We ran PBE0@PBE on Ge3Si3N8 (P3, #143) and found that its calculated maximum gap around the Fermi energy is 5.695 eV and its calculated E_LUMO − E_HOMO is 5.695 eV.

We ran PET-OMat-S (machine-learned potential) on the (100) surface of K2CaBr4 (C2/m, #12) (film thickness 12.2 Å) and found that its specific surface energy is 0.11 J/m2.

We ran DFT-HSE06 on the (101) surface of Cu2ZnI4 (I-42m) (21.3 Å film) and found that its specific surface energy is 0.07 J/m2.

When ZrNi2Si2 (I4/mmm) is calculated with SG4, the D(E) averaged from about 0.4 eV below to about 0.4 eV above EF is 0.608 states/eV per atom.

We ran optB88-vdW on a neutral Sb-on-Sc antisite (12-fold site) in Sc6WSb2 (P31m) (27-atom cell, from the pure elements) (remark: doubtful: it includes the strain energy of another functional's geometry) and found that its formation enthalpy is 0.73 eV.

When a substitutional Ag impurity at the Cu site in LaYPdCu (F-43m, #216) (1/8 substitution) is calculated with DFT (LDA) (remark: doubtful: it includes the strain energy of another functional's geometry), the substitutional energy is -0.23 eV.

When the (001) surface of Au4Cu4Ge (I4/mmm) (5.7 Å film) is calculated with DFT-HSE06 (remark: doubtful: it includes the strain energy of another functional's geometry), the specific surface energy is 0.97 J/m2.

We ran DFT-HSE06 on the (100) surface of Ca2Ag (I4/mmm, #139) (film thickness 9.2 Å) (remark: doubtful) and found that its D(E) averaged from about 0.2 eV below to about 0.2 eV above EF is 0.702 states/eV per atom.